First-principles data

* a-InGaZnO (In:Ga:Zn = 3:2:1), O atom (neighbours Ga at 1.91 Å (which has 5 O), In at 2.06 Å (6 O), In at 2.18 Å (6 O), In at 2.32 Å (6 O); 2.36 Å from the defect) at an O vacancy (charge +2; the missing O was bonded to 3 In and 1 Zn; nearest metals In at 2.3 Å, In at 2.3 Å, Zn at 2.5 Å, In at 2.5 Å and Ga at 3.4 Å), broadening = 1 eV, energy calibrated to expt. ZnO peak: r2SCAN with a full core hole (remark: such values missed their lab check; a learned potential made the glass; includes a lasting rearrangement of the glass) oxygen K-edge XAS onset (0.25 Mb cross-section threshold) 532.24 eV, O K-edge XAS intensity-weighted average energy (IWAE, 528–548 eV) 538.84 eV, photon energy of the 1st of 4 absorption maxima at the oxygen K edge 534.2 eV, E_peak (O K-edge XAS, 2nd of 4 peaks) 536.7 eV, energy position of peak 3 of 4 in the O K-edge absorption spectrum 539.4 eV, O K-edge NEXAFS peak position (4th of 4) 546.4 eV
* 4H-SiC, complex of a scandium substitutional on silicon and a carbon monovacancy, 4H polytype, charge -2, spin 1/2, on the hexagonal site of C and the quasi-cubic site of Si, about Cs symmetry, nucleus: C with 4 Si at 1.85 to 1.90 Å, 3.58 Å from the atom with the most spin, mean of 2 alike: DD-PBE0 on HSE06 geometries ¹³C isotropic hyperfine parameter a_iso 8.87 MHz, anisotropic ¹³C HFC A_aniso (A∥ = A_iso + 2A_aniso) 1.88 MHz, integrated spin magnetization in the atom's Voronoi volume 0.017 electrons
* gas-phase reaction In(allyl) → In + allyl: a collision-limit estimate on CCSD(T)//PBE0-D3(BJ) (remark: not checked against measurements; spin-orbit coupling is treated only roughly; the program warned about an electronic state) upper bound on log10(k∞/s⁻¹) at 300 °C -0.8
* Cu substituting for Si at the coincidence interface of B20 CoSi(001) with Ta-terminated WC-type TaN(0001), area per solute 1.54 nm², supercell with 8:21 surface cells, rotation angle 0°, in-plane strains in TaN of -0.5% and -1.5%: RPBE (remark: the same calculation in r2SCAN missed its lab check; an idealized interface, with no sites tried inside the TaN; the interface was relaxed in a higher electronic state; the host has moments that may be an artifact; the conductor would break within itself first) free-surface minus interface segregation energy per solute atom (Rice-Wang, negative = embrittling), with the solute on the TaN fracture surface 1.00 eV
* cuprite Cu2O, iridium substitutional on copper, at the chemical-potential limit giving the lowest formation energy, Δμ(Ir) = 0 eV, Δμ(Cu) = 0 eV (elemental references): r2SCAN with HSE06 band edges (remark: not converged with the cell's size; not checked against measurements) defect formation energy of the +2 charge state for E_F at the valence band edge 1.02 eV
* Pt [Fm-3m], free-standing 0.68 nm thick (111) film, 3 atomic layers, with 7.5 H atoms/nm² adsorbed in an ordered layer on the top face: PBEsol (remark: not checked against measurements) adsorption energy per H atom relative to ½ H2 (negative = bound, no ZPE) -0.68 eV
* amorphous In-Zn mixed oxide with a molar In-to-Zn ratio of 1:5, O atom (neighbours Zn at 1.95 Å (which has 4 O), Zn at 2.03 Å (4 O), Zn at 2.16 Å (4 O), In at 2.25 Å (6 O)), pristine, quenched model 3, 1 eV broadening, energies calibrated against the measured ZnO peak: LAK with a full core hole on r2SCAN geometries (remark: not checked against measurements; a learned potential made the glass) cross section at the 1st of 3 maxima in the O K-edge NEXAFS spectrum 1.09 Mb, cross section at the 2nd of 3 maxima in the O K-edge NEXAFS 0.91 Mb, maximum cross-section of the 3rd of 3 peaks in the O K-edge absorption spectrum 0.40 Mb
* reaction Cu(P(CH3)3)(acac)* → Cu(CH3C(O)CHC(CH2)O)(P(CH3)3)* + H* on Cu(111), acac: acetylacetonate: harmonic transition-state theory on r2SCAN+rVV10//rev-vdW-DF2 (remark: the same calculation in rev-vdW-DF2 missed its lab check on barriers) lg(k_fwd/s⁻¹) at 200 °C 4.2, lg(k_fwd/s⁻¹) at 300 °C 5.6, lg(k_fwd/s⁻¹) at 400 °C 6.6, log10 of the backward rate constant in site⁻¹ s⁻¹ at 300 °C and unit coverages 6.0, log10 of the reactive sticking coefficient at 300 °C 0.0
* InMe3 adsorbed on bare ZrN(100), coverage 0.73 per nm², intact: vdW-DF2 (remark: the same calculation in r2SCAN+rVV10 missed its lab check; at best metastable, as a reacted form is lower in r2SCAN+rVV10) adsorption energy (negative if bound) -1.07 eV
* ordered Hf0.5Zr0.5O2 [Pc, #7], complex of a tantalum substitutional on hafnium and an yttrium substitutional on zirconium, polar orthorhombic phase, Hf and Zr in alternate (001) planes, charge +1, spin 1/2, about C1 symmetry, nucleus: Zr with 7 O at 1.98 to 2.32 Å, 3.1 Å from the atom with the most spin: r2SCAN on HSE06 geometries (remark: a lower, rearranged state exists; the isotropic part lacks core polarization; in a test radical the isotropic part was over 25% off the all-electron value) Zr-91 spin-dipolar hyperfine constant A_dip (A∥ = A_iso + 2A_dip) -0.42 MHz
* bare (110)-oriented Mo, band of the symmetric Mo-C stretch of C bonded to three Mo, O and Ru (mixed with the skeletal bend at C bonded to three Mo, O and Ru; symmetric Ru-C stretch of C bonded to three Mo, O and Ru; the higher in wavenumber of 2 such; one mode per cell) at the reacting site after the step Ru(dmbd)(CO)3 → Ru(dmbd)(CO)2* + CO* (dmbd = 2,3-dimethylbutadiene), lateral cell size 1.1 nm²: PBEsol (remark: not checked against measurements; the product may have lower forms) integrated IR absorption intensity per cell, polarised along the surface normal 13 km/mol
* H-terminated Ge(100)-(2×1) (one H per dimer atom), N atom (in C9H17N2Zr; bonded to 2 C and Zr; one of 2 alike) of the adsorbed product of the step Ge-H* + ZrCp(NMe2)3 → Ge-Zr(C5H5)(NMe2)2* + HNMe2, adsorbate coverage of 0.78 per nm²: PBEsol ΔSCF on r2SCAN+rVV10 geometries (remark: its lab check passed, but had no case like this; the product may have lower forms) N 1s binding energy (referenced to the vacuum level of the adsorbate-free surface, calibrated to one measured line) 402.86 eV
* bare Ag(111) following fluorine adsorption, 4.6 × 10¹⁴ cm⁻² F added, lateral cell area of 0.86 nm²: RPBE//r2SCAN+rVV10 (remark: r2SCAN+rVV10 missed its lab check on level shifts) work function 5.70 eV, work function shift with respect to the unmodified surface 1.44 eV
* pristine TiN(100), F atom (bonded to C) of intact adsorbed CF, adsorbate coverage of 0.86 per nm²: PBEsol ΔSCF on r2SCAN+rVV10 geometries (remark: not checked against measurements; at best metastable, as a reacted form is lower) ΔBE(F 1s) vs. F bonded to H in HF(g) (adsorbate-free surface work function Φ added) -5.88 eV
* bilayer of GaSe-type Ga2SSe (Se-Ga-Ga-S from the bottom) on GaS in AbbA BccB stacking, stacking order: bottom → top, anions: uppercase, in-plane lattices: strained to match: optB86b-vdW (remark: not checked against measurements) potential step (top vacuum minus bottom vacuum) -255.0 mV, interlayer shear frequency ω_S in the rigid-layer model 14.1 cm^-1, interlayer breathing mode frequency in the rigid-layer approximation 28.2 cm^-1
* β-Si3N4, aluminum substitutional on silicon, neutral defect, S = 1/2, concentration 1 × 10²⁰ cm⁻³, directionally averaged: r2SCAN + T-matrix and Boltzmann transport (remark: this method missed its lab check; leaves out scattering by the defect's spin or reorientation; this method makes the pure crystal's conductivity far too high; sensitive to a small gap between the defect's levels) κ_lat at room temperature with the defects modeled as pure mass disorder 205 W/(m K), phonon thermal conductivity at room temperature with defect-induced force-constant changes but no mass difference 123 W/(m K)
* Si0.5Ge0.5(100) with Si–OH and Ge–H on every dimer, alternating sides along the dimer row, C atom (in C2H5; bonded to 3 H and C) of reacted AlEt3 (split into C4H11AlO (with OH from the slab, with no bond to the surface) and C2H5 (on Si)), adsorbate coverage of 0.82 per nm²: r2SCAN ΔSCF on r2SCAN+rVV10 geometries (remark: not checked against measurements; one random arrangement of the alloy; other products may be lower) C 1s chemical shift ΔE_b against C with 3 H and one C as neighbours in a free triethylaluminium (TEAl) molecule -1.21 eV, carbon 1s initial-state core-level shift relative to C bonded to 3 H and C in gaseous AlEt3 0.44 eV, ΔE_FS(C 1s) relative to C bonded to 3 H and C in gaseous Al(C2H5)3 -1.65 eV
* MgO [Fm-3m], Li on Mg's site next to Li on Mg's site, in its lowest form at each charge: HSE06 (remark: not checked against measurements) (0/1−) level relative to the valence band maximum 0.60 eV, pressure coefficient of the energy separation from the VBM up to the (0/-1) level -2 meV/GPa, d(E_C − E_T)/dp, 0/-1 level 67 meV/GPa
* wurtzite AlN [P63mc, #186], complex of a gallium substitutional on aluminum and interstitial nitrogen, energetically preferred configuration in each charge state: DD-r2SCAN (remark: not checked against measurements) relaxation volume for q = +1, E_F at the VBM 13.2 Å^3, ΔV_rel (q = +1, E_F = E_C) 20.3 Å^3, strain derivative of the defect formation energy, dE_f/dε, for biaxial tension in the (001) plane, q = +1, E_F at the VBM -166 meV/%, dE_f/dε for uniaxial stress ∥ [100] (ε > 0 in tension, q = +1, E_F = E_VBM, min. over orientations) -80 meV/%, maximum strain derivative of the defect formation energy over orientations, uniaxial tension along [100], charge state +1, Fermi level at the VBM -17 meV/%
* amorphous In-Zn mixed oxide with a molar In-to-Zn ratio of 2:1, Zn atom (bonded to 4 O; 2.47 Å from the defect) (the lower in coupling of 2 such) at interstitial H (charge -1; as a hydroxyl; nearest metals Zn at 2.4 Å, Zn at 2.5 Å, Zn at 2.5 Å, Zn at 2.6 Å and In at 3.0 Å): r2SCAN (remark: such values missed their lab check; a learned potential made the glass; it may ionize in a larger cell; metals trap two of the electrons, and in HSE06 such forms are almost never as stable as charge +1) ⁶⁷Zn NMR quadrupolar coupling parameter C_Q -10.4 MHz, η (EFG) 0.28
* (2×1) reconstruction of clean Si(001), band of the symmetric Si-C stretch of C bonded to four Si (mixed with the motion of the slab's own bonds; skeletal bend at C bonded to four Si; one mode per cell) at the reacting site after the step SiH2Cl2(g) → SiHCl2* + H* (at the two atoms of one dimer (bare Si and bare C)), lateral cell size 2.4 nm²: r2SCAN+rVV10 (remark: not checked against measurements; the product may have lower forms) integrated IR absorption intensity per cell, polarised along the surface normal 0.4 km/mol
* ordered ZnSe0.25S0.75 [P-43m, #215], gallium substitutional on zinc, atomically ordered alloy, each species in equilibrium with its pure elemental phase: rev-vdW-DF2 with HSE06 band edges (remark: not checked against measurements) defect formation energy at mid-gap 0.40 eV, energetically most favorable charge state, Fermi level halfway between VBM and CBM 1 e
* Co [Fm-3m, #225], densely packed step exposing a triangular microfacet (step B) on the (111) facet, 7-fold coordinated Co atom (neighbors within 2.94 Å) on the stepped (221) surface with 7.1 Å wide terraces and unreconstructed single-layer steps: PBEsol outward displacement from the bulk position normal to the vicinal surface -0.11 Å, mean signed deviation of bond lengths from their bulk values -2.1 %, ε_d − E_F (occupied states only) -2.00 eV, on-site magnetic moment m 1.79 Bohr magnetons
* silicon-doped BAs (F-43m) with a dopant concentration of 5.7×10²⁰ atoms/cm³ (1.56% of the boron replaced), neutral dopants arranged periodically, fixed undoped r2SCAN cell, without spin-orbit interaction: r2SCAN (remark: the same calculation in HSE06 missed its lab check) calculated change in E_g with doping (host-like valence edge to host-like conduction edge) -0.044 eV
* α-Al2O3 [R-3c], Si on Al's site next to interstitial H, net spin 1 μB at charge +1 and 0 μB at charge 0, in a metastable form at charge +1: HISS (remark: one charge is never the lowest (negative U); such values missed their lab check) Franck–Condon relaxation energy in charge state +1 after a vertical transition from charge state 0 2.43 eV, electron–phonon coupling strength (Huang–Rhys factor) in charge state +1, from the geometry of charge state 0 25, effective vibrational energy ħΩ of the charge +1 state along the +1/0 configuration coordinate 96 meV, Franck–Condon relaxation energy in charge state 0 after a vertical transition from charge state +1 3.11 eV, electron–phonon coupling strength (Huang–Rhys factor) in charge state 0, from the geometry of charge state +1 36, effective vibrational energy ħΩ of the charge 0 state along the +1/0 configuration coordinate 85 meV
* amorphous In-Ga mixed oxide with a molar In-to-Ga ratio of 1:2, Ga atom (bonded to 4 O; 2.88 Å from the defect) at interstitial H (charge -1; as H on metal; nearest metals Ga at 1.6 Å, In at 1.9 Å, Ga at 2.9 Å, Ga at 3.3 Å and In at 3.6 Å): r2SCAN (remark: not checked against measurements; a learned potential made the glass; usually not the lowest form at this charge; without the cell's charged background, about 0.2 eV higher per unit of positive charge; with the core hole its sign may differ) ΔE_B(Ga 1s, initial state) with respect to the pristine-film Ga average -0.21 eV, Ga 1s binding energy shift in the initial-state approximation, relative to the same atom without the defect 0.06 eV
* Si dangling bond with mixed back-bonding (two O, one Si) near SiO2-covered Si(001), model 2, 0.9 Å into the amorphous SiO2 from interface 1, total charge 0, reaction: Si-H + H2S → Si-SH + H2: HISS (remark: one path at one site in one model; not checked against measurements) reactant-state energy measured from the neutral passivated site and a gas-phase H2S molecule at infinite separation 0.16 eV, relative energy of the transition structure (zero: neutral passivated defect alone + gaseous H2S) 2.13 eV, E_FS relative to isolated neutral passivated site + H2S(g) 0.59 eV
* bimolecular gas-phase addition step HF + WO2Cl2 → WO(OH)Cl2F: transition-state theory with Eckart tunneling on PBE0-D3(BJ)//ωB97X-D3(BJ) (remark: not checked against measurements; part of the path wasn't followed, so the barrier may be higher; may be far slower at low pressure) log10 rate constant (cm3 molecule-1 s-1, 100 °C, high-P limit) -16.9, log10 rate constant (cm3 molecule-1 s-1, 200 °C, high-P limit) -16.2, log10 rate constant (cm3 molecule-1 s-1, 300 °C, high-P limit) -15.7, log10 rate constant (cm3 molecule-1 s-1, 400 °C, high-P limit) -15.3
* clean C54-TiSi2(001), N atom (in C8H24N4Ta; bonded to 2 C and Ta, and to Ti of the surface; one of 2 alike) of reacted Ta(NMe2)5 (split into C8H24N4Ta (on Si and Ti) and C2H6N (on Ti)), adsorbate coverage of 0.64 per nm²: r2SCAN ΔSCF on r2SCAN+rVV10 geometries (remark: not checked against measurements; the thin slab distorts; the surface is metastable, as it has a lower form; other products may be lower) core-level N 1s binding-energy shift (relative to N bonded to 2 C and Ta in gaseous Ta(NMe2)5, a mean over 5 such atoms, after adding the adsorbate-free surface's work function) -0.86 eV, initial-state part of the N 1s shift (relative to N bonded to 2 C and Ta in gaseous Ta(NMe2)5, a mean over 5 such atoms, after adding the adsorbate-free surface's work function) 1.04 eV, final-state (screening) part of the N 1s shift (relative to N bonded to 2 C and Ta in gaseous Ta(NMe2)5, a mean over 5 such atoms, after adding the adsorbate-free surface's work function) -1.90 eV
* regular O atom (as a self-trapping site) near the interface of amorphous HfO2 on amorphous In3GaZn2O8, interface 1, depth 1.3 Å into a-In3GaZn2O8, CN(Hf) = 1, CN(In) = 2: HSE06 (remark: one site in one model; a metastable level; the glass itself may hold the carrier; this method missed its lab check; includes rebonding) mass-weighted distortion ΔQ (+2/+1) 4.9 amu^½ Å
* Co(CO)4* → Co(CO)3* + CO* on Si-terminated CoSi2(111) with 2.7 N(CH3)2 nm⁻² preadsorbed, simulation cell of 1.12 nm² in the surface plane: harmonic transition-state theory on r2SCAN+rVV10//rev-vdW-DF2 (remark: the same calculation in rev-vdW-DF2 missed its lab check on clean surfaces' barriers; may be too fast, as any rise to the separated fragments isn't counted) lg(k_fwd/s⁻¹) at 200 °C 8.7, lg(k_fwd/s⁻¹) at 300 °C 9.4, lg(k_fwd/s⁻¹) at 400 °C 9.9, decadic logarithm of the reactive sticking coefficient at 300 °C in the absence of blocking by the layer 0.0
* an O vacancy with added H near the interface of amorphous HfO2 on monolayer WS2, 1.1 Å into the amorphous HfO2 from interface 1: HSE06+D3(BJ) (remark: one site in one model; not checked against measurements) E_b(H) at constant q = +1 (vs. free H atom, E_b > 0 means bound) 3.83 eV